DFT results

Mo4Se7Te in Cm, -1% [001] uniaxial strain | GFN1-xTB (tight binding) | m_h* (harmonic average over directions): 2.491 m_0
Mg3Cd2Zn3O8 in P3m1 | MACE-MPA-0 (machine-learned potential) | single-crystal elastic constant C44: 27.86 GPa
carbon in Fd-3m, uniaxially strained by -1.5% along [110], zero transverse strain | Tersoff (force field) | strain energy: 5.008 meV atom⁻¹ | uniaxial stress (+ tensile, − compressive): -19.09 GPa
Ag3In4Sn in Pm, +2% [001] uniaxial strain | LDA | electronic DOS in a window of about ±0.2 eV centered on the Fermi energy: 0.354 states/eV per atom | uniaxial stress (+ tensile, − compressive): 0.611 GPa